First-principles data

A Ru atom (bonded to 6 C, and to 3 Ru of the surface) of intact adsorbed (2,4-dimethylpentadienyl)(ethylcyclopentadienyl)ruthenium on bare Ru(0001) (coverage 0.99 per nm²) was studied in PBEsol ΔSCF on r2SCAN+rVV10 geometries (remark: its lab check passed, but had no case like this; partly dissociated, with a bond stretched by over 18%; less sure for a transition metal in a compound), where its Ru 3d5/2 binding energy (referenced to the Fermi level, calibrated to one measured line) equals 279.74 eV and its Ru 3d5/2 chemical shift referenced to the substrate's own Ru 3d5/2 line equals -0.26 eV.

Within PBEsol ΔSCF on r2SCAN+rVV10 geometries, a surface Ru atom (bonded to 6 Al and 4 Ru, and to C and Ga of the adsorbate; 0.2 Å above the adsorbate-free surface's top heavy atom; one of 2 alike) beside intact adsorbed GaMe3 on clean RuAl(110) (surface concentration Γ = 1.00 nm⁻²) (remark: its lab check passed, but had no case like this; its calibration, in a metal, may not carry over; at best metastable, as a reacted form is lower) is found to have a Ru 3d5/2 binding energy (referenced to the Fermi level, calibrated to one measured line) of 278.81 eV.